First-principles data

DFT (r2SCAN) predicts that an O vacancy holding one H (charge 0; with one electron trapped on metals) in amorphous InGaZnO4 of low density (5.53 g/cm³) (remark: not checked against measurements; a learned potential made the glass; such forms are almost never the stable ones; most sites may ionize in a larger cell; some sites aren't minima in HSE06) has a second-moment width √M$_2$ of the whole EPR spectrum from In, Ga and H hyperfine couplings (mean value for 26 sites) of 415.2 mT, a square root of the second central moment of the full In, Ga and H EPR hyperfine pattern, minimum over 26 sites of 55.9 mT, an rms width of the whole ESR spectrum from In, Ga and H hyperfine splittings (largest of 26 sites) of 882.0 mT and a 1σ scatter over 26 sites in the square root of the second central moment of the full ESR spectrum from In, Ga and H hyperfine splittings of 216.3 mT.